DFT results

Task: estimate the GW (G0W0@r²SCAN) result for Ba$_4$GaTaO$_8$ (Cmmm, No. 65).
Answer: calculated band gap 5.28 eV

Task: estimate the DFT-HSE06 result for C$_6$H$_{15}$CdN$_9$O$_3$ (Cc, No. 9).
Answer: calculated band gap 5.97 eV

Task: estimate the r²SCAN+rVV10 result for C$_{17}$H$_{10}$ClN$_3$O$_2$ (P$\bar{1}$, No. 2).
Answer: calculated band gap 2.34 eV

Q: What does DFT-r2SCAN give for K$_3$PdIn$_3$O$_8$ (R$\bar{3}$m, No. 166)?
A: The calculated band gap is 1.90 eV.

Task: estimate the r²SCAN+rVV10 result for Ba$_3$As$_2$S$_8$ (R$\bar{3}$m, No. 166).
Answer: calculated band gap 1.25 eV

Q: What does DFT-r2SCAN give for Ba6Y2PtRu3O18 (P3m1)?
A: The calculated band gap is 0.43 eV.

Task: estimate the DFT-r2SCAN result for Ce5Sm3N8 (R-3m) (remark: 4f levels left out).
Answer: calculated band gap 0.00 eV

Q: What does r²SCAN+rVV10 give for C$_{25}$H$_{32}$N$_2$O$_7$ (P1, No. 1)?
A: The calculated band gap is 4.18 eV.